DFT results

Task: estimate the r2SCAN result for Al4 Li1 Pd2 (Fd-3m).
Answer: contrast of the reflectance between polarisations at 800 nm 0 points

Task: estimate the r2SCAN result for Al1 N8 Zr6 (P3m1).
Answer: contrast of the reflectance between polarisations at 800 nm 14 points